Simulation summary

[r2SCAN] Sc3SnP2 in P6_3/mmc: density of states N(E) averaged over approximately E_F ± 0.4 eV = 0.263 states/eV per atom, G_Hill = 56.82 GPa, E_VRH = 139.8 GPa, elastic constant C11 = 150.9 GPa, elastic constant C12 = 47.32 GPa, elastic constant C13 = 55.54 GPa
[TPSS] AgCu2GaS4 in Pmn2_1, ε_[001] = -3%, uniaxial: density of states N(E) averaged over approximately E_F ± 0.4 eV = 0.688 states/eV per atom